Simulation summary

Q: What does DFT-PBEsol give for a neutral selenium vacancy defect in a sheet of hafnium(IV) selenide (HfSe$_2$) (+1% in-plane biaxial strain, 36-atom supercell) (remark: doubtful)?
A: The net spin magnetisation per cell is 0.473 μ_B and the largest local spin magnetic moment μ$_{spin}$ is 0.028 μ_B.

Task: estimate the HSE06@PBE result for K$_2$NaCl$_3$(1 1 0) (I4/mmm, No. 139) (thickness t = 12.4 Å).
Answer: calculated band gap E$_g$ 6.08 eV

Task: estimate the DFT-PBE result for MoRu(11$\bar{2}$0) (P$\bar{6}$m2, No. 187) (thickness t = 6.9 Å).
Answer: vacuum work function 4.17 eV

Q: What does GFN1-xTB (tight binding) give for a neutral germanium vacancy defect (site 2 of 13) in Ge$_{13}$Si (R3m, No. 160) (42-site supercell)?
A: The calculated gap between the highest occupied and lowest unoccupied levels is 0.000 eV.

Task: estimate the revPBE+D3(BJ) result for CuPt-ordered Ga$_{0.5}$Al$_{0.5}$As(11$\bar{2}$0) (R3m, No. 160) (thickness t = 10.0 Å) (remark: doubtful: it includes the strain energy of another functional's geometry).
Answer: surface energy 1.08 J m-2

Task: estimate the DFT (LDA) result for substitutional arsenic on the sulfur site in VMoS$_2$Te$_2$ (P$\bar{6}$m2, No. 187) (25% As substitution) (remark: doubtful).
Answer: N(E) within ~0.4 eV of E$_F$ 0.654 states/eV per atom and spin polarization ratio near the Fermi energy -1.23 %

Q: What does HSE06@PBE give for a sheet of LiAuI4 (P21/c) (1 layer)?
A: The ionisation energy is 6.66 eV.

Q: What does WC give for a (100) film of NbSiAs (about 10 Å thick, with Ge for the outermost As)?
A: The vacuum work function is 4.33 eV.

Q: What does DFT-r2SCAN give for GaAl2As3 (Cm)?
A: The a-axis length is 6.948 Å, the b lattice parameter is 12.04 Å and the unit cell dimension c is 4.013 Å.

Task: estimate the DFT-PBEsol result for Ti3C2N (Immm).
Answer: N(E) within ~0.4 eV of E$_F$ 0.254 states/eV per atom, orientationally averaged unscreened plasma frequency 5.343 eV, direction-averaged resistivity scaling figure of merit (ρ$_{0λ}$) 10.99 10⁻¹⁶ Ω m² and TiN–TiC mixing energy (Fm$\bar{3}$m endmembers as reference) -34.66 meV/atom

Task: estimate the DFT-PBEsol result for Al$_6$SbAs$_5$(10$\bar{1}$0) (P31m, No. 157) (thickness t = 18.3 Å).
Answer: ionisation energy 5.15 eV

Q: What does AM05 give for substitutional carbon on the nitrogen site (site 3 of 3) in ordered Hf$_{0.25}$Zr$_{0.75}$N (Pmmm, No. 47) (1/16 substitution) (remark: doubtful: it includes the strain energy of another functional's geometry)?
A: The substitution energy E$_{sub}$ is 1.94 eV.

Task: estimate the HSE06@PBE result for a 2D slab of Cd$_2$PbBr$_6$.
Answer: calculated band gap E$_g$ 4.23 eV

Q: What does DFT-PBEsol give for the (010) surface of RhSi (P21/c) (4.6 Å film)?
A: The vacuum work function is 4.77 eV.

Q: What does vdW-DF-cx give for ordered Ba$_{0.5}$Sr$_{0.5}$Si$_2$(1 0 0) (I$\bar{4}$m2, No. 119) (thickness t = 4.5 Å)?
A: The N(E) within ~0.2 eV of E$_F$ is 0.526 states/eV per atom.

Task: estimate the DFT-PBE result for In3AlP4 (I-42m).
Answer: mean atomic volume 25.2 A^3/atom

Task: estimate the BLYP result for Ag$_4$SO (P$\bar{4}$3m, No. 215).
Answer: mean atomic volume 24.1 A^3/atom

Task: estimate the SevenNet-0 (machine-learned potential) result for a neutral barium vacancy defect in ordered Ba$_{0.75}$Ca$_{0.25}$H$_2$ (Pm$\bar{3}$m, No. 221) (vs. pure elements, 48 atoms/cell).
Answer: E$_{form}$ 4.22 eV

Experimentally, ZnS (sphalerite, F-43m) has a formation enthalpy of -202.9 kJ/mol (298 K).
Q: What does PBEsol+D3(BJ) give for wurtzite zinc monosulfide (remark: doubtful: it includes the strain energy of another functional's geometry)?
A: The enthalpy of formation is -0.87 eV atom⁻¹.

Q: What does DFT-PBEsol give for the (10-10) surface of HgZnS2 (P63mc) (3.4 Å film)?
A: The calculated band gap E$_g$ is 1.35 eV.

Q: What does DFT-r2SCAN give for substitutional cadmium on the indium site (next to 2 As and 2 P) in In$_3$Ga$_3$PAs$_5$ (Pmm2, No. 25) (1/6 substitution)?
A: The a-axis length is 4.120 Å, the b lattice parameter is 12.24 Å, the unit cell dimension c is 5.943 Å, the doped-site bond distance d$_{avg}$, averaged over the 4 nearest neighbours is 2.584 Å and the ΔV/V (per-atom volumes) is -0.125 %.

Q: What does DFT-PBEsol give for In$_3$GaScAlN$_6$ (Cm, No. 8)?
A: The electron effective mass m* is 0.18 m_e.

Task: estimate the DFT-PBE result for substitutional fluorine on the oxygen site (site 2 of 6) in MgZn$_5$O$_6$ (P3m1, No. 156) (1/18 substitution).
Answer: a-axis length 3.301 Å, unit cell dimension c 15.93 Å, doped-site bond distance d$_{avg}$, averaged over the 4 nearest neighbours 2.219 Å and ΔV/V (per-atom volumes) 1.808 %

Q: What does PBE+D3(BJ) give for ordered Sb$_2$Se$_{1.5}$Te$_{1.5}$ (P2/m, No. 10)?
A: The mean atomic volume is 28.9 A^3/atom.